Computed values

compound & symmetry & case & theory & surface energy [J/m²] \\
\hline
SrGaSi & P-6m2 & (11-20) surface, 10.4 Å film & DFT (r2SCAN) & 0.87 \\